First-principles data

Task: estimate the HSE06 result for Re on Ga's site in wurtzite GaN in P63mc (charge +2, 2 unpaired electrons) (remark: from a small supercell, whose images affect the defect strongly).
Answer: nearest-neighbor Re–N distance (3 N atoms) 1.92 Å, stretching force constant between rhenium and each of its 3 nearest nitrogen atoms 16.5 eV/Å², Re–N distance (4th nearest N atom) 1.94 Å and Re–N stretching force constant for the 4th nearest N atom 15.1 eV/Å²